DFT results

Calculations on bare W(100) (0.80 nm² cell) with RPBE//r2SCAN+rVV10 (remark: r2SCAN+rVV10's magnetism here may be an artefact) yield a work function of 4.17 eV. Calculations on the aqueous oxidation of the Si-Si bond of SiF3-SiF3 (a cluster model of silicon) by peracetic acid (3 further explicit waters, etchant at 1 mol/L, an alternative to the lowest path found, multistep oxidation) with r2SCAN-D4/SMD//B3LYP-D4 (remark: this method missed its lab check) yield a Gibbs energy barrier at 25 °C (largest rise from the reactants or any minimum reached first) of 26.0 kJ/mol. Calculations on N on Si's site with added H near the interface of nitrided SiO2 on Si(001) (in the silicon, 4.2 Å away from interface 1) with HSE06 (remark: one site in one model; not checked against measurements) yield a binding energy (positive if bound) relative to a free H atom (charge 0 before and after) of 3.19 eV, a binding energy (positive if bound) relative to a free H atom (Fermi level at the VBM of Si) of 3.13 eV, a binding energy (positive if bound) relative to a free H atom (Fermi level at mid-gap of Si) of 3.19 eV and a binding energy (positive if bound) relative to a free H atom (Fermi level at the CBM of Si) of 2.99 eV. With HSE06 on r2SCAN geometries, we obtain for a Ga atom (bonded to 5 O; 3.93 Å from the defect) at interstitial H (charge -1; as a hydroxyl; nearest metals Ga at 2.4 Å, Ga at 2.6 Å, Zn at 2.6 Å, Ga at 2.7 Å and Zn at 2.9 Å) in a-Ga-Zn-O (cation ratio Ga:Zn = 5:1) (remark: such values missed their lab check; a learned potential made the glass; metals trap two of the electrons; includes a lasting rearrangement of the glass) a quadrupole coupling C_Q of ⁷¹Ga of -4.2 MHz.